According to LDA, hexagonal Be3Al in P-6m2, No. 187 has a DOS within ~0.2 eV of EF of 0.279 states/eV per atom and a mean Fermi velocity ⟨vF⟩ of 8.963 10⁵ m/s. At the r2SCAN level, orthorhombic InGa in Aem2, No. 39 (uniaxial [001] strain of +2.4%) shows a DOS within ~0.2 eV of EF of 0.200 states/eV per atom, a strain energy per atom of 2.483 meV atom⁻¹ and a uniaxial tensile stress (negative in compression) of 1.610 GPa. According to PBEsol+D3, NaInO2 in P4mm (remark: doubtful) has a DOS within ~0.2 eV of EF of 0.137 states/eV per atom. According to PBEsol, beta-NiZn in Pm-3m (-3.6% uniaxial strain along [001], other dimensions held) has a DOS within ~0.2 eV of EF of 0.512 states/eV per atom, a mean Fermi velocity ⟨vF⟩ of 5.254 10⁵ m/s and a uniaxial tensile stress (negative in compression) of -6.724 GPa. According to SCAN, GeSe in P63/mmc has a DOS within ~0.2 eV of EF of 0.126 states/eV per atom. At the PBE level, CoAg in Cmmm shows a DOS within ~0.2 eV of EF of 1.056 states/eV per atom, a mean Fermi velocity ⟨vF⟩ of 3.353 10⁵ m/s, a spin polarisation near the Fermi level of -73.30 % and a max. atomic spin moment ms of 1.832 μ_B. At the r2SCAN level, PtCuAl4 in P4/mmm shows a DOS within ~0.2 eV of EF of 0.342 states/eV per atom. At the PBE level, In3Ni2 in P-3m1 shows a DOS within ~0.2 eV of EF of 0.344 states/eV per atom, a polarization-averaged intraband plasma energy of 4.995 eV, a basal-plane Drude plasma energy ħω_p of 5.346 eV, an unscreened plasma frequency along c of 4.207 eV, a directionally averaged resistivity–mean free path product of 14.63 10⁻¹⁶ Ω m² and a product of resistivity and electron mean free path in the ab plane of 13.00 10⁻¹⁶ Ω m². According to PBE, Ca2MoFeSi2 in P-4m2 has a DOS within ~0.2 eV of EF of 0.621 states/eV per atom, a spin polarisation near the Fermi level of 30.78 % and a max. atomic spin moment ms of 2.318 μ_B. According to PBEsol, hexagonal MnZnTe2 in P-6m2, No. 187 has a DOS within ~0.2 eV of EF of 0.359 states/eV per atom, a mean Fermi velocity ⟨vF⟩ of 2.697 10⁵ m/s, a spin polarisation near the Fermi level of -2.12 % and a max. atomic spin moment ms of 4.198 μ_B. At the PBEsol level, rhombohedral IrCu5 in R-3m, No. 166 (at 1.5 GPa) shows a DOS within ~0.2 eV of EF of 0.624 states/eV per atom. According to PBEsol, dhcp Ag has a DOS within ~0.2 eV of EF of 0.272 states/eV per atom, a mean Fermi velocity ⟨vF⟩ of 13.61 10⁵ m/s, a G_Hill of 35.15 GPa, a modulus of elasticity (Hill average) of 95.93 GPa, an elastic tensor component C11 of 168.1 GPa and an elastic tensor component C12 of 102.9 GPa. When Ag (fcc, Fm-3m) is measured, the shear modulus is 29 GPa and the Young's modulus is 76 GPa (annealed).